Simulation summary

| Crystal | Space group | Case | Functional | Remark | Ballistic conductance [G₀] | Ballistic Landauer conductance per cross-sectional area G/A [×10¹⁵ S/m²] | Sharvin conductance per unit area relative to the bulk value | CRTA conductivity divided by the bulk value at identical τ |
|---|---|---|---|---|---|---|---|---|
| Mo$_{2}$N | I4$_{1}$/amd | free-standing [100] nanowire (d = 0.46 nm), 6 atoms per repeat, as Mo4N2, 300 K, current along the wire | RPBE on rescaled r2SCAN geometries | not checked against measurements; run without spin, though it may be magnetic | 1.88 | 0.852 | 0.923 | 1.11 |